Computed values

A defect pair of Ni at an interstitial site and substitutional N in diamond cubic Si (defect charge +1, Cs point symmetry) was studied in HSE06 at r²SCAN's lattice (remark: the structure may be metastable in r2SCAN; further local modes may be missing), where its mean bond length d_N–Si from the defect N to its 3 nearest Si atoms (64-atom host supercell, 1×1×1 k-mesh) equals 1.920 Å.